[MACE-MPA-0 (machine-learned potential)] Ca3Cu7Ga2 intermetallic (No. 12), neutral Cu antisite on the Ga site (Cu_Ga), 36-atom cell, from the pure elements: energy of formation = 0.34 eV
[PBEsol] Sc3Rh2Ag intermetallic (No. 123), (110) facet, 6.8 Å film: specific surface energy = 1.51 J/m2
[r²SCAN] CaMgIn intermetallic (No. 62), (100) facet, 7.7 Å film: specific surface energy = 0.81 J/m2
[r2SCAN+SOC] titanium gallium nitride Ti2GaN (No. 194), Zr-on-Ti substitution (Zr_Ti), 1 in 16: density of electronic states g(E) within roughly 0.4 eV on either side of the Fermi level = 0.418 states/eV per atom
[AM05] Cs2WOCl5 (No. 107): calculated bandgap energy = 0.00 eV
[r²SCAN] Ca2Nb4Ir3Pt intermetallic (No. 38): formation energy = -0.54 eV atom⁻¹
[PBEsol] magnesium manganese fluoride MgMnF4 (No. 15): elastic Debye temperature θD = 457.2 K
[rev-vdW-DF2] Cu2CdSnSe2Te2 (No. 42), I-on-Te substitution (I_Te), 1 in 8 (remark: doubtful: it includes the strain energy of another functional's geometry): energy of substitution = -0.22 eV
[SevenNet-l3i5 (machine-learned potential)] strontium tin oxide Sr2Sn3O8 (No. 12), (110) facet, 16.7 Å film: specific surface energy = 0.91 J/m2
[rev-vdW-DF2] Mo2SeTe3 (No. 12), ultrathin sheet, 2 layers: ionisation energy = 5.27 eV
[r²SCAN] Cd2MgHg3Zn2S8 (No. 5): conduction-band effective mass = 0.13 m0
[rVV10] vanadium chromium selenide V3CrSe8 (No. 166): compression modulus = 35 GPa
[B1WC] open-framework silicon (Si24), substitutional Ni impurity (Ni_Si) (site 1 of 3), 1 in 36 (remark: doubtful): calculated largest energy gap near the Fermi level = 0.561 eV, calculated energy gap between occupied and unoccupied states = 0.561 eV [measured: undoped Si (Si24, orthorhombic, Cmcm): band gap = 1.3 eV (direct, approximate value)]
[r²SCAN] La2Ni2GeAs (No. 187), Sr-on-La substitution (Sr_La), 1 in 8: density of electronic states g(E) within roughly 0.4 eV on either side of the Fermi level = 0.680 states/eV per atom
[r²SCAN] scandium indium nitride Sc6In2N (No. 225), (111) facet, 20.6 Å film: specific surface energy = 1.28 J/m2
[HSE06] Hg4SiSe6 (No. 9), Bi-on-Si substitution (Bi_Si), 1 in 4 (remark: doubtful: a missing or small moment may come from starting with too little spin, or none): calculated energy gap between occupied and unoccupied states = 0.000 eV
[r²SCAN] potassium sodium indium phosphide K2NaInP2 (No. 15), C-on-P substitution (C_P), 1 in 8: total spin moment ms of the cell = 0.999 μB, highest spin magnetic moment among all atomic sites = 0.372 μB
[PBEsol] In2Al2PAs3 (P3m1), (11-20) surface, 10.3 Å film: electron affinity χ = 3.95 eV
[r²SCAN] YPd2Si (P63/mmc): density of electronic states g(E) within roughly 0.2 eV on either side of the Fermi level = 0.432 states/eV per atom
[HSE06] Co3Al4 intermetallic (No. 166), (0001) facet, 6.4 Å film: calculated bandgap energy = 0.00 eV
[r²SCAN] NaCd4As3 (R-3m), (11-20) surface, 11.1 Å film: specific surface energy = 0.53 J/m2
[r²SCAN] Ni2AuIn2 (P4/mbm): volume = 16.0 Å³/atom
[PBEsol] Pd8Sn (I4/mmm): volume = 15.0 Å³/atom
[HSE06] SnSiTe3 (P-31m), sheet, 2 layers: density of electronic states g(E) within roughly 0.2 eV on either side of the Fermi level = 0.304 states/eV per atom